| crystal | symmetry | functional | elastic constant (C11) [GPa] | elastic constant (C12) [GPa] | elastic constant (C13) [GPa] | elastic constant (C33) [GPa] | elastic constant (C44) [GPa] | elastic constant (C14) [GPa] |
|---|---|---|---|---|---|---|---|---|
| BiGa3(BO3)4 | R32 | r²SCAN | 364 | 205 | 112 | 231 | 59.6 | 14.0 |